La2Pd4GaAl [P-3m1] by r2SCAN => quadrupole coupling size (Ga) 41.1 MHz, highest NQR line (Ga) 20.6 MHz, field gradient Vzz (Al) 3.44 ×10²¹ V/m², field gradient's asymmetry (Al) 0.00, quadrupole coupling size (Al) 12.2 MHz, highest NQR line (Al) 3.65 MHz